DFT results

compound & symmetry & system & functional & result \\
\hline
Fe5Co & Amm2 & constrained to the CoNi5 lattice & r2SCAN & net spin moment 2.48 μB/atom \\
CBrN & R3m & - & MACE-MPA-0+D3(BJ) (machine-learned potential) & volume 26.4 Å3/atom \\